Simulation summary

Compound	System	Functional	Mean binding energy of the K [eV per atom]	Mean voltage for removing all the K [V]	Swelling with the K, against the emptied crystal [%]	Energy above rivals with all the K removed [meV per atom]	Mean voltage of taking out all its K [V]
Ruddlesden-Popper K3Mn2F7	element: K	r2SCAN+U	4.33	4.33	67.5	-6	4.33